RPBE//rev-vdW-DF2 run on *AlH₃Br → *AlH₃ + *Br over Mo(110) (remark: a bond is so stretched that an adsorbate may be little more than its pieces; no saddle, as the path falls straight to the products; further bonds break past the saddle) finished: activation energy along the proposed path, from the adsorbed reactant = 0.12 eV
rev-vdW-DF2 run on the reaction Ru(C2H5)(Cp)* → Ru(Cp)* + C2H5* on Ru(0001) (remark: this method missed its lab check; no saddle, as the path falls straight to the products) finished: activation energy along the proposed path, from the adsorbed reactant = 0.21 eV
r²SCAN+rVV10//rev-vdW-DF2 run on reaction Mo(CO)6* → Mo(CO)5* + CO* on Si-terminated tetragonal MoSi2(112) precovered with 15.7 Si per nm², lateral cell area: 1.65 nm² (remark: the same calculation in rev-vdW-DF2 missed its lab check on clean surfaces' barriers; the surface itself rearranges; the layer rearranges into a lower form than its reference; the barrier may be far too high, as the path may not begin at the reactant's lowest pose; the search may have missed a lower arrangement of the layer; the layer is metastable; the barrier may be far too high, as the top wasn't joined to the reactant; no saddle, as the path falls straight to the products) finished: activation energy along the proposed path, from the adsorbed reactant = 0.43 eV, peak energy of the proposed pathway relative to the adsorbed products at infinite separation = 0.82 eV
RPBE//rev-vdW-DF2 run on the reaction Al(CH3CH(CH2)CH3)F2* → Al(CH3CH(CH2)CH3)F* + F* on Al/Ni-terminated NiAl(110) (remark: no saddle was found on the path; the top lies below the separated reactants or products) finished: activation energy along the proposed path, from the adsorbed reactant = 0.58 eV, highest energy on the proposed pathway, relative to the vapour-phase reactant = -0.30 eV